Calculated properties

| formula | space group | system | functional | remark | specific surface energy [J/m2] |
|---|---|---|---|---|---|
| Ti2TaNi | P4/mmm | (110) surface, 8.4 Å film | MACE-MPA-0 (machine-learned potential) | - | 1.88 |
| NbO₄Zr(110) slab | I4₁md, #109 | film 4.8 angstroms in thickness | DFT-LDA | doubtful: it includes the strain energy of another functional's geometry | 1.43 |
| AlCu₅Ni₂Pt₂(100) slab | C2, #5 | film 4.2 angstroms in thickness | r2SCAN meta-GGA | - | 1.66 |
| GePtYb(001) slab | Pnma, #62 | film 11.2 angstroms in thickness | GGA-PBEsol | - | 1.50 |